Calculated properties

crystal	method	remark	decadic logarithm of k∞ in s⁻¹ at a temperature of 200 °C	decadic logarithm of k∞ in s⁻¹ at a temperature of 300 °C	decadic logarithm of k∞ in s⁻¹ at a temperature of 400 °C
the gas-phase reaction Ta(OMe)5 → TaH(OMe)4 + HCHO	transition-state theory on r2SCAN-D4//PBE0-D3(BJ)	not checked against measurements; the saddle lies below the separated products	-9.4	-5.4	-2.6
gas-phase reaction WO2(OtBu)2 → WO2(OH)(OtBu) + Me2C=CH2	transition-state theory on PBE0-D3(BJ)//ωB97M-V	not checked against measurements	-5.2	-1.8	0.5
gas-phase reaction MoO2HCl → MoO2 + HCl	transition-state theory on PBE0-D3(BJ)	not checked against measurements; the saddle lies below the separated products; the products need a change of spin	-15.8	-10.0	-6.0
the gas-phase reaction Si(iPr)4 → SiH(iPr)3 + propene	transition-state theory on ωB97M-V//PBE0-D3(BJ)	not checked against measurements	-26.7	-19.6	-14.6
gas-phase reaction TiH(OiPr)3 → Ti(OiPr)2 + iPrOH	transition-state theory on ωB97M(2)//PBE0-D3(BJ)	not checked against measurements; the saddle lies below the separated products; the program warned about an electronic state; the products need a change of spin	-13.5	-8.8	-5.5
gas-phase reaction Hf(vinyl)Cl3 → HfHCl3 + C2H2	transition-state theory on ωB97M-V//PBE0-D3(BJ)	not checked against measurements; the saddle lies below the separated products	-6.2	-2.8	-0.4
gas-phase reaction SiH3(OH) → SiH2 + H2O	transition-state theory on ωB97M-V//PBE0-D3(BJ)	not checked against measurements	-22.9	-16.6	-12.1
gas-phase reaction BiH2(iPr) → BiH3 + propene	transition-state theory on PBE0-D3(BJ)//ωB97M-V	not checked against measurements	-9.1	-5.1	-2.3
gas-phase reaction IrHF2 → IrF + HF	transition-state theory on r2SCAN-D4//PBE0-D3(BJ)	not checked against measurements; the saddle lies below the separated products; spin-orbit coupling is treated only roughly	-9.9	-5.4	-2.2
gas-phase reaction V(OtBu)4 → V(OH)(OtBu)3 + Me2C=CH2	transition-state theory on ωB97M(2)//ωB97M-V	not checked against measurements	-10.6	-6.2	-3.1
gas-phase reaction GaH2(OiPr) → GaH + iPrOH	transition-state theory on PBE0-D3(BJ)	not checked against measurements	-11.2	-6.9	-3.8
the gas-phase reaction BiH2(OEt) → BiH2(OH) + C2H4	transition-state theory on PBE0-D3(BJ)	not checked against measurements	-12.5	-7.9	-4.7
gas-phase reaction BCl2(NHiPr) → BHCl2 + HN=CMe2	transition-state theory on ωB97M-V//PBE0-D3(BJ)	not checked against measurements	-11.3	-7.0	-4.0
gas-phase reaction Hf(tBu)4 → HfH(tBu)3 + Me2C=CH2	transition-state theory on r2SCAN-D4//PBE0-D3(BJ)	not checked against measurements	-3.5	-0.5	1.6
gas-phase reaction SnCl3(NHiPr) → SnCl3(NH2) + propene	transition-state theory on CCSD(T)//PBE0-D3(BJ)	not checked against measurements	-17.5	-12.1	-8.2
gas-phase reaction Y(OtBu)3 → Y(OH)(OtBu)2 + Me2C=CH2	transition-state theory on CCSD(T)//PBE0-D3(BJ)	not checked against measurements	-18.2	-12.7	-8.9